We ran optB88-vdW//rev-vdW-DF2 on CH2NH2* → CH2* + NH2* on Cu(111) (remark: not checked against measurements) and found that its reaction energy (each species adsorbed separately) is 0.58 eV.